crystal  symmetry  functional  calculated band gap Eg [eV]
Cs6GaBAs4  C2  M08-SO  2.81